First-principles data

Compound	Symmetry	System	Method	Work function [eV]
Nb2Fe	I4/mmm, #139	(116)-oriented surface	r2SCAN	3.8
Cr6GaGe	Pm-3	(211) surface	r2SCAN	4.1